tetragonal Ba2O5V2 (space group P4/mmm, #123); DFT-PBEsol; V/N 13.3 Å³/atom